DFT results

Compound	Symmetry	Case	Functional	Remark	Surface energy γ [J/m2]
Mg-Pd-Al compound MgPd2Al2	P-3m1, trigonal	(10-11)-oriented surface	DFT-r2SCAN	-	1.35
CuAl2-type Mo2B	-	(2 1 1)-oriented surface	DFT-r2SCAN	-	3.08
La-Tl compound La3Tl	Pm-3m, cubic	(1 1 0)-oriented surface	DFT-r2SCAN	-	0.94
Na2CuP	Cmcm	(100) surface	DFT-r2SCAN	-	0.45
cubic Laves phase HfV2	-	(1 1 1)-oriented surface	DFT-r2SCAN	-	2.09
Li3Nd2ErSe2S4	P-3m1	(0001) surface, another cut	DFT-r2SCAN	may be polar	1.02
thallium neodymium sulfide TlNdS2	R-3m, rhombohedral	(0001)-oriented surface	DFT-r2SCAN	-	0.18
scandium iridium boride ScIr3B	Pm-3m, cubic	(1 0 0)-oriented surface	DFT-r2SCAN	-	2.16
YPb2	Cmcm	(010) surface	DFT-r2SCAN	-	0.73
Nb-V compound NbV2	Fd-3m, cubic	(1 1 1)-oriented surface	DFT-r2SCAN	-	2.73
Re-Os-Pd compound Re5Os3Pd4	P3m1, trigonal	(0001)-oriented surface	DFT-r2SCAN	-	1.48
La-Mg-Al compound LaMgAl	Pnma, orthorhombic	(2 1 0)-oriented surface	DFT-r2SCAN	-	0.99
Zr-Pd-Cd compound ZrPd3Cd2	P-3m1, trigonal	(11-20)-oriented surface	DFT-r2SCAN	-	1.25
CsCl-type ScIr	-	(2 1 1)-oriented surface	DFT-r2SCAN	-	2.27
C15 LuIr2	-	(1 0 0)-oriented surface	DFT-r2SCAN	-	2.18
La-Ni compound LaNi	Cmcm, orthorhombic	(0 1 0)-oriented surface, non-spin-polarized	DFT-r2SCAN	-	0.60